{"compound": "tetragonal Ni12IrPt3", "space_group": "P4/mmm", "method": "r2SCAN", "volume magnetization μ_0M [T]": 0.74, "spin polarization at E_F [%]": -73}
{"compound": "cubic YMgCo4", "space_group": "F-43m", "method": "r2SCAN", "Im ε_inter at ħω = 0.5 eV": 57, "Im ε_inter at ħω = 0.75 eV": 58, "Im ε_inter at ħω = 1 eV": 53, "Im ε_inter at ħω = 1.25 eV": 40, "Im ε_inter at ħω = 1.5 eV": 31, "Im ε_inter at ħω = 2 eV": 18}
{"compound": "CdUMoO6", "space_group": "P42nm", "method": "r2SCAN+U", "U local moment [Bohr magnetons]": 0.20, "Mo local moment [Bohr magnetons]": 1.06}
{"compound": "LaMg2Cu2Ge2", "space_group": "R-3m", "method": "r2SCAN", "mean Bader charge on lanthanum atoms [e]": 1.48, "mean Bader charge on magnesium atoms [e]": 1.53, "mean Bader charge on copper atoms [e]": -0.64, "mean Bader charge on germanium atoms [e]": -1.63}